{"formula": "LiLaRu2O6", "sg": "P4/mmm", "case": "at 20 GPa", "xc": "DFT-LDA", "density of states within about 0.2 eV of the Fermi level [states/eV per atom]": 0.656}
{"formula": "CrMoN2", "sg": "#156", "xc": "DFT (PBE)", "remark": "doubtful", "formation energy [eV per atom]": -0.44}
{"formula": "MgSc2SiO6", "sg": "#187", "xc": "MACE-MPA-0+D3(BJ) (machine-learned potential)", "elastic constant C44 [GPa]": 110.8, "Poisson's ratio (Hill average)": 0.375, "longitudinal speed of sound in a polycrystal [km/s]": 8.019, "transverse speed of sound in a polycrystal [km/s]": 3.590, "elastic Debye temperature [K]": 547.5}
{"formula": "In3GaSe3S", "sg": "#156", "case": "under biaxial strain of +0.5% in the (0001) plane", "xc": "PBE+D3(BJ)", "strain normal to the (0001) plane [%]": -0.353}
{"formula": "Ag3Hg3Sn2", "sg": "#25", "xc": "DFT (r2SCAN)", "density of states within about 0.2 eV of the Fermi level [states/eV per atom]": 0.388}
{"formula": "gallium nitride", "case": "2D sheet", "xc": "HSE06@PBE", "electron affinity [eV]": 2.80}
{"formula": "thortveitite-type indium germanate", "sg": "#12", "case": "-1% strain applied along the [010] axis", "xc": "TPSS", "remark": "doubtful", "hole mass (harmonic mean over directions) [m_e]": 1.225}
{"formula": "FeNbAs2Cl2", "sg": "#187", "case": "under biaxial strain of +2% in the (0001) plane", "xc": "PBE+D3(BJ)", "lattice constant a [Å]": 3.149, "lattice constant c [Å]": 12.65, "density [g/cm³]": 5.647, "mean distance to the nearest neighbour [Å]": 2.464, "shortest distance from As to its first shell of neighbours [Å]": 2.399, "longest distance from As to its first shell of neighbours [Å]": 2.399}